When BaCa2OPb (P4/mmm) is calculated with revPBE+D3(BJ) (remark: doubtful: the cell and its end members may not have kept one structure), the energy of mixing from Ba3PbO and Ca3PbO in the Pm-3m structure is 109.2 meV/atom.